[HISS+SOC] Na2HfWO6 in R-3: compression modulus = 147 GPa
[PET-OMat-S (machine-learned potential)] PdV2C in R3m: compression modulus = 190 GPa
[GGA-PBEsol] ordered In0.75Al0.25As0.5Sb0.5 in P3m1: compression modulus = 50 GPa
[PET-OMAD-S (machine-learned potential)] CaO: compression modulus = 110 GPa [measured: bulk modulus 114 GPa (298 K, crystalline)]
[HSE] ordered Hf0.5Zr0.5TaSi in I4mm: compression modulus = 171 GPa
[SevenNet-l3i5 (machine-learned potential)] Mn3CoMgO8 in P63mc (remark: not the ground state): compression modulus = 128 GPa
[GGA-PBEsol] Bi2CaSO3 in Cm: compression modulus = 29 GPa
[GGA-PBEsol] TaAg3Te4 in P-43m: compression modulus = 22 GPa